{"formula": "Cu1 Se2 Ti3 Zr3", "sg": "P6̄2m", "xc": "r²SCAN", "electrical resistivity at 300 K [μΩ cm]": 48.1}
{"formula": "titanium arsenide", "sg": "P6₃/mmc", "case": "under 5 GPa pressure", "xc": "GGA-PBEsol", "electrical resistivity at 300 K [μΩ cm]": 28.3}
{"formula": "MoTaC2", "sg": "P63/mmc", "xc": "GGA-PBEsol", "electrical resistivity at 300 K [μΩ cm]": 29.8}
{"formula": "Ca2 Pt3 Sb1", "sg": "R3̄m", "xc": "r²SCAN", "electrical resistivity at 300 K [μΩ cm]": 13.7}
{"formula": "N2 Nb1 Ti3", "sg": "Imm2", "xc": "GGA-PBEsol", "electrical resistivity at 300 K [μΩ cm]": 56.2}
{"formula": "BaIrNiAu", "sg": "R3m", "case": "on the lattice of BaIrNiCu", "xc": "GGA-PBEsol", "electrical resistivity at 300 K [μΩ cm]": 19.9}
{"formula": "Al2 La2 S1", "sg": "R3̄m", "xc": "GGA-PBEsol", "electrical resistivity at 300 K [μΩ cm]": 34.9}
{"formula": "copper", "xc": "GGA-PBEsol", "electrical resistivity at 300 K [μΩ cm]": 1.7, "measured": "resistivity = 1.72 μΩ cm (fcc, 293 K)"}
{"formula": "BaSrPt", "sg": "I4mm", "case": "on the lattice of BaSrCu", "xc": "r²SCAN", "remark": "doubtful", "electrical resistivity at 300 K [μΩ cm]": 62.2}
{"formula": "Mo1 Rh6 Ta1", "sg": "P6̄m2", "xc": "r²SCAN", "electrical resistivity at 300 K [μΩ cm]": 14.6}
{"formula": "N2 Ta1 W1", "sg": "P31m", "xc": "r²SCAN", "remark": "doubtful", "electrical resistivity at 300 K [μΩ cm]": 110.7}
{"formula": "Ge1 Rh2 Zn1", "sg": "Fm3̄m", "xc": "r²SCAN", "electrical resistivity at 300 K [μΩ cm]": 14.6}
{"formula": "Au1 Te2 Ti6", "sg": "P6̄2m", "xc": "r²SCAN", "electrical resistivity at 300 K [μΩ cm]": 61.0}
{"formula": "C4 Mo1 Si2 Ti5", "sg": "P3m1", "xc": "r²SCAN", "electrical resistivity at 300 K [μΩ cm]": 28.7}
{"formula": "Co6 Mo1 Ta1", "sg": "P6̄m2", "xc": "r²SCAN", "electrical resistivity at 300 K [μΩ cm]": 16.9}
{"formula": "Ba1 Ni2 Si2", "sg": "C2/m", "xc": "GGA-PBEsol", "electrical resistivity at 300 K [μΩ cm]": 24.6}
{"formula": "Ag1 Pt2", "sg": "P3̄m1", "xc": "r²SCAN", "electrical resistivity at 300 K [μΩ cm]": 8.9}
{"formula": "B1 N3 Zr4", "sg": "Pm3̄m", "xc": "r²SCAN", "electrical resistivity at 300 K [μΩ cm]": 23.4}
{"formula": "Cu1 Pt1 Sc1", "sg": "Cmcm", "xc": "r²SCAN", "electrical resistivity at 300 K [μΩ cm]": 22.0}
{"formula": "Hf2 N3 Ti2", "sg": "Imm2", "xc": "GGA-PBEsol", "electrical resistivity at 300 K [μΩ cm]": 31.6}
{"formula": "Co4 Hf1 Si4 Ta1", "sg": "Cmmm", "xc": "GGA-PBEsol", "electrical resistivity at 300 K [μΩ cm]": 13.7}
{"formula": "Ga2 Lu1 Pd2", "sg": "I4/mmm", "case": "cell parameters taken from LuPd₂Si₂", "xc": "r²SCAN", "electrical resistivity at 300 K [μΩ cm]": 22.6}
{"formula": "As1 Ni1 Ta1", "sg": "P6̄2m", "xc": "GGA-PBEsol", "electrical resistivity at 300 K [μΩ cm]": 54.7}
{"formula": "TiAuAl", "sg": "P-6m2", "xc": "r²SCAN", "electrical resistivity at 300 K [μΩ cm]": 35.1}